First-principles data

Crystal & Case & Functional & Remark & Result \\
\hline
amorphous InGaZnO4 & Ga atom (bonded to 4 O; 3.52 Å from the defect) at an O vacancy holding two H (charge +2; as one H on metal and a hydroxyl; the missing O was bonded to 3 In and 1 Zn; nearest metals In at 1.8 Å, Zn at 2.0 Å, In at 2.4 Å, In at 2.6 Å and Ga at 3.5 Å) & HSE06 on r2SCAN geometries & such values missed their lab check; a learned potential made the glass; includes a lasting rearrangement of the glass & quadrupole interaction constant C_Q of the ⁷¹Ga nucleus -11.1 MHz \\
amorphous indium gallium oxide with an atomic In:Ga ratio of 1:1 & Ga atom (bonded to 5 O; 3.18 Å from the defect) at an O vacancy (charge +2; the missing O was bonded to 1 In and 2 Ga; nearest metals In at 2.1 Å, Ga at 2.2 Å, Ga at 2.3 Å, Ga at 2.7 Å and Ga at 3.2 Å) & HSE06 on r2SCAN geometries & such values missed their lab check; a learned potential made the glass; includes a lasting rearrangement of the glass & quadrupole interaction constant C_Q of the ⁷¹Ga nucleus 26.4 MHz \\
amorphous In-Ga-Zn oxide (In:Ga:Zn = 4:1:1) & Ga atom (bonded to 4 O; 2.84 Å from the defect) at interstitial H (charge -1; as a hydroxyl; nearest metals In at 2.6 Å, In at 2.6 Å, Zn at 2.7 Å, In at 2.8 Å and In at 2.8 Å) & LAK on r2SCAN geometries & such values missed their lab check; a learned potential made the glass; metals trap two of the electrons, and in HSE06 such forms are almost never as stable as charge +1 & quadrupole interaction constant C_Q of the ⁷¹Ga nucleus 10.5 MHz \\
amorphous gallium zinc oxide with an atomic Ga:Zn ratio of 5:1 & Ga atom (bonded to 4 O; 3.70 Å from the defect) at an O vacancy holding one H (charge -1; as H on metal; the missing O was bonded to 3 Ga; nearest metals Ga at 1.5 Å, Ga at 1.7 Å, Ga at 1.9 Å, Ga at 3.3 Å and Ga at 3.5 Å) & r²SCAN & such values missed their lab check; a learned potential made the glass; metals trap two of the electrons, and in HSE06 such forms are almost never as stable as charge +1 & quadrupole interaction constant C_Q of the ⁷¹Ga nucleus 27.9 MHz; electric-field-gradient (EFG) asymmetry η 0.50 \\
amorphous In-Ga oxide (In:Ga = 1:2) & Ga atom (bonded to 4 O and 1 H; to 5 O without the defect; 1.85 Å from the defect) at an O vacancy holding two H (charge +2; as one H on metal and a hydroxyl; the missing O was bonded to 4 Ga; nearest metals Ga at 1.8 Å, Ga at 2.0 Å, Ga at 2.2 Å, Ga at 2.2 Å and Ga at 3.3 Å) & LAK on r2SCAN geometries & such values missed their lab check; a learned potential made the glass & quadrupole interaction constant C_Q of the ⁷¹Ga nucleus -16.6 MHz \\
amorphous In-Ga oxide (In:Ga = 2:1) & Ga atom (bonded to 4 O at 1.81 to 1.91 Å) (the lower in coupling of 2 such), defect-free, quenched sample 1 & r²SCAN & such values missed their lab check; a learned potential made the glass & quadrupole interaction constant C_Q of the ⁷¹Ga nucleus 19.3 MHz; electric-field-gradient (EFG) asymmetry η 0.75 \\
amorphous Ga-Zn oxide (Ga:Zn = 1:2) & Ga atom (bonded to 4 O; 3.62 Å from the defect) at an O vacancy holding one H (charge +1; as H on metal; the missing O was bonded to 2 Ga and 2 Zn; nearest metals Ga at 1.7 Å, Zn at 2.5 Å, Zn at 2.7 Å, Zn at 3.4 Å and Ga at 3.6 Å) & HSE06 on r2SCAN geometries & such values missed their lab check; a learned potential made the glass; includes a lasting rearrangement of the glass & quadrupole interaction constant C_Q of the ⁷¹Ga nucleus -9.2 MHz \\
amorphous 3:1:1 indium-gallium-zinc oxide & Ga atom (bonded to 5 O; to 4 O without the defect; 3.01 Å from the defect) at an O vacancy holding two H (charge +2; as one H on metal and a hydroxyl; the missing O was bonded to 3 In and 1 Ga; nearest metals Ga at 1.7 Å, In at 2.3 Å, In at 2.6 Å, In at 2.9 Å and In at 3.3 Å) & HSE06 on r2SCAN geometries & such values missed their lab check; a learned potential made the glass; the sign means little, as η is near 1 & quadrupole interaction constant C_Q of the ⁷¹Ga nucleus -16.5 MHz \\